Simulation summary

At the DFT (r2SCAN) level, the (001) CrAlSi surface (I4mm, #107) shows a specific surface energy of 1.60 J/m2.
At the SCAN level, Ru2O3F (Amm2, #38) shows an E_form of -1.37 eV atom⁻¹.
At the DFT (r2SCAN) level, the (10-1) BePO2N surface (P2_1, #4) shows a specific surface energy of 0.56 J/m2.
At the DFT (r2SCAN) level, CsK2Fe8Te8 (Cm, #8) shows an E_form of -0.41 eV atom⁻¹.
At the DFT (LDA) level, the (110) ErHg2In surface (Fm-3m, #225) shows a work function of 4.39 eV.
According to Boltzmann equation in PET-MAD, on a structure that the potential relaxed and DFT didn't, ZnIn3SnP5 (C222, #21) (temperature: 300) has an average phonon thermal conductivity at room temperature from Boltzmann transport with an ML potential of 29.13 W/(m·K), a maximum directional lattice thermal conductivity κ_lat at room temperature (BTE with MLIP force constants) of 31.05 W/(m·K), a LTC in the most thermally resistive direction at room temperature from the phonon Boltzmann equation with MLIP force constants of 25.88 W/(m·K), a ratio of κL along the most conductive direction to that along the least conductive at room temperature (Boltzmann transport, ML interatomic potential) of 1.20, a κL,avg (300 K, isotopically pure, BTE, MLIP) of 31.02 W/(m·K) and a relative weight of the four-phonon channel in the scattering of phonons that carry heat, from MLIP-based Boltzmann transport at room temperature of 21.8 %.
At the r2SCAN+rVV10 level, the (100) Y4BiMgSe4 surface (I4/m, #87) shows a work function of 2.95 eV.
According to DFT (r2SCAN), WB6O12 (R-3, #148) has a Debye sound velocity of 2.88 km/s, a highest acoustic velocity v_max over all propagation directions of 6.08 km/s, a minimum sound velocity over all directions of 1.94 km/s, a characteristic acoustic impedance of the polycrystalline material of 17.4 MRayl and a κ_min (Cahill, 300 K) of 1.05 W/(m·K).
According to r2SCAN+rVV10 with independent particles and G0W0's gap, perovskite SrHfS3 (gap: G0W0, wavelength: 248, thickness: 500) has a spread of the absorption onset energy E_onset between polarisations of 0.03 eV, an abs. coeff. (248 nm) of 105.92 per μm, a theoretical maximum solar cell efficiency for a film 500 nm thick of 8.4 % and a high-frequency dielectric constant ε∞ in the independent-particle approximation of 6.73.
According to HSE06+D3, PoO2 (Pbca, #61) has a magnetic moment per atom of 0.00 μ_B/atom.
According to linear response in r2SCAN, beta-LiAl (Fd-3m, #227) (spin-orbit: if heavy) has a λe-ph of 0.23.
At the r2SCAN+rVV10 level, CdGaAsS (Pmn2_1, #31) shows a mean atomic volume of 23.6 Å^3/atom.
At the DFT (r2SCAN) level, Li4Al3NbO8 (R3m, #160) shows an E_form of -2.86 eV atom⁻¹.
According to r2SCAN+rVV10, ordered CdSb0.5As0.5 (P2_12_12_1, #19) has an E_form of -0.10 eV atom⁻¹.
According to DFT (r2SCAN), the (100) ordered PbSe0.2S0.8 surface (I4/m, #87) has a specific surface energy of 0.27 J/m2.
According to DFT (r2SCAN), CuBe2BS4 (Pmn2_1, #31) has an elastic shear modulus of 69 GPa and a modulus of elasticity in tension of 171 GPa.